First-principles data

a-SiO$_2$ surface at a coverage of 4.1 OH/nm², band of the antisymmetric Si-O stretch of OH bonded to Si (mixed with the Si-O stretch of O bonded to Hf and Si; 2 modes per cell) at the reacting site before the step O-H* + (O)2Hf(NEtMe)2* → (O)3Hf(NEtMe)* + HNEtMe (earlier: Hf(NEtMe)4 binds at O-H and loses NEtMe as HNEtMe, then the grafted group loses NEtMe as HNEtMe to another O-H), slab model with a cell area of 1.5 nm²
functional: r2SCAN+rVV10
remark: one small patch, and a learned potential made the glass
d$_{avg}$ of the bonds involved in the stretching mode: 1.607 angstrom
Cartesian harmonic force constant k coupling the two atoms along their bond: 29.7 eV/Å²
assigned motion's contribution to the vibrational band: 32 %